formula	case	theory	isotropic HFCC for ¹³C [MHz]	anisotropic ¹³C HFC A$_{aniso}$ (A∥ = A$_{iso}$ + 2A_aniso) [MHz]	Voronoi spin population of the atom [electrons]	net p-electron spin within the atom's projector augmented-wave sphere [electrons]
4H-SiC	($\mathrm{Sc_{Si}}$–$\mathrm{Si_{C}}$) defect complex, 4H polytype, charge 0, spin 1/2, on the quasi-cubic site of C and the quasi-cubic site of Si, about C3v symmetry, nucleus: C with 4 Si at 1.96 to 1.99 Å and 1 Sc at 2.28 Å, 4.81 Å from the atom with the most spin	HSE06	-0.27	1.43	0.009	0.004